Calculated properties

orthorhombic HfNb3O8 (C222, No. 21), using the Nb3TiO8 cell parameters by GGA-PBE → electronic DOS in a window of about ±0.4 eV centered on the Fermi energy 0.328 states/eV per atom
orthorhombic CoSiTi (Pnma, No. 62), ε_[010] = +3%, uniaxial by optB88-vdW → electronic DOS in a window of about ±0.4 eV centered on the Fermi energy 0.832 states/eV per atom
monoclinic Cd3S2Se (P2/m, No. 10), (001) biaxial strain, ε∥ = -2.4%, ε⊥ = 0 by GGA-PBEsol → electronic DOS in a window of about ±0.4 eV centered on the Fermi energy 0.109 states/eV per atom, elastic strain energy 14.22 meV/atom, average in-plane normal stress (+ tensile, − compressive) -4.811 GPa
NbTiSi4 (C2/m), +1.5% biaxial strain in the (001) plane by rSCAN → electronic DOS in a window of about ±0.4 eV centered on the Fermi energy 0.394 states/eV per atom
tetragonal AsFeSY (P4/nmm, No. 129), spins antiparallel between neighbouring (100) planes by GGA-PBE → electronic DOS in a window of about ±0.4 eV centered on the Fermi energy 0.697 states/eV per atom, maximum site-projected spin moment 1.725 μB, total energy with respect to the ferromagnetically initialised solution 11.53 meV per Fe atom
FePt2Ni9 (P4/mmm) by WC → electronic DOS in a window of about ±0.4 eV centered on the Fermi energy 1.302 states/eV per atom, spin polarization around the Fermi energy -52.00 %, maximum site-projected spin moment 2.906 μB
orthorhombic ordered Zr0.5Ti0.5GeS4 (Immm, No. 71) by GGA-PBE → electronic DOS in a window of about ±0.4 eV centered on the Fermi energy 0.216 states/eV per atom
rhombohedral N6RuTa5 (R3, No. 146), under 6 GPa by GGA-PBEsol → electronic DOS in a window of about ±0.4 eV centered on the Fermi energy 0.399 states/eV per atom
Ta3Nb2VN6 (P3), +1.2% biaxial strain in the (0001) plane by optB86b-vdW → electronic DOS in a window of about ±0.4 eV centered on the Fermi energy 0.158 states/eV per atom
scheelite-type CrO4Y, biaxial ε∥ = +1%, (001) plane by SCAN → electronic DOS in a window of about ±0.4 eV centered on the Fermi energy 0.238 states/eV per atom, spin polarization around the Fermi energy 99.99 %, maximum site-projected spin moment 1.006 μB
CuO (P4/nmm), on the lattice of SnO by r2SCAN+rVV10 → electronic DOS in a window of about ±0.4 eV centered on the Fermi energy 0.447 states/eV per atom
FeNi2Se4 (Fd-3m) by WC → electronic DOS in a window of about ±0.4 eV centered on the Fermi energy 0.608 states/eV per atom
tetragonal CuFe2O6Sr3 (P4/mmm, No. 123), biaxial ε∥ = -1.6%, (001) plane by GGA-PBEsol → electronic DOS in a window of about ±0.4 eV centered on the Fermi energy 0.426 states/eV per atom, spin polarization around the Fermi energy -56.39 %, maximum site-projected spin moment 2.246 μB, average in-plane normal stress (+ tensile, − compressive) -4.054 GPa
trigonal Pb7Zr10 (P-31m, No. 162) by GGA-PBEsol → electronic DOS in a window of about ±0.4 eV centered on the Fermi energy 0.680 states/eV per atom
trigonal Al3AsB3N5 (P3m1, No. 156), using the Al3B3N5P cell parameters by rev-vdW-DF2 (remark: doubtful: the cells may differ in a second way, such as a distortion that only some of them made, so their differences needn't come from the stated change) → electronic DOS in a window of about ±0.4 eV centered on the Fermi energy 0.115 states/eV per atom
monoclinic AlB3N3P (Cm, No. 8), ε_[001] = -0.5%, uniaxial by DFT-LDA → electronic DOS in a window of about ±0.4 eV centered on the Fermi energy 0.115 states/eV per atom, elastic strain energy 0.260 meV/atom, uniaxial stress (+ tensile, − compressive) -1.770 GPa
cubic AlCuFe4Se8 (F-43m, No. 216), using the CuCo4AlSe8 cell parameters by DFT-LDA → electronic DOS in a window of about ±0.4 eV centered on the Fermi energy 0.800 states/eV per atom, spin polarization around the Fermi energy -51.83 %, maximum site-projected spin moment 1.014 μB
tetragonal Co7Fe8Ni (P4/mmm, No. 123), biaxial ε∥ = -3%, (001) plane by GGA-PBE → electronic DOS in a window of about ±0.4 eV centered on the Fermi energy 0.834 states/eV per atom, spin polarization around the Fermi energy -59.67 %, maximum site-projected spin moment 2.789 μB, average in-plane normal stress (+ tensile, − compressive) -4.222 GPa
monoclinic ordered WTiSe0.5S0.5Te3 (Pm, No. 6), biaxial ε∥ = +0.75%, (001) plane by GGA-PBEsol → electronic DOS in a window of about ±0.4 eV centered on the Fermi energy 0.450 states/eV per atom
tetragonal InMoS8SnY (I-4m2, No. 119), using the YInGeMoS8 cell parameters by DFT-LDA (remark: doubtful) → electronic DOS in a window of about ±0.4 eV centered on the Fermi energy 0.191 states/eV per atom
Hf3Ti3CN5 (P2/m) by GGA-PBE → electronic DOS in a window of about ±0.4 eV centered on the Fermi energy 0.390 states/eV per atom
monoclinic Se8TaTiZr2 (C2/m, No. 12) by PBE+D3(BJ) (remark: doubtful: the average over energy may be far from the value at the Fermi level itself, and can even change the other way) → electronic DOS in a window of about ±0.4 eV centered on the Fermi energy 0.354 states/eV per atom
WTiV2O8 (Pm), +5.4% shear strain between [010] and [001] by r²SCAN → electronic DOS in a window of about ±0.4 eV centered on the Fermi energy 0.298 states/eV per atom, spin polarization around the Fermi energy 80.03 %, maximum site-projected spin moment 1.637 μB
monoclinic AsIW (Pm, No. 6), biaxial ε∥ = -4.5%, (001) plane by vdW-DF-C09 → electronic DOS in a window of about ±0.4 eV centered on the Fermi energy 0.506 states/eV per atom, elastic strain energy 55.96 meV/atom, average in-plane normal stress (+ tensile, − compressive) -9.396 GPa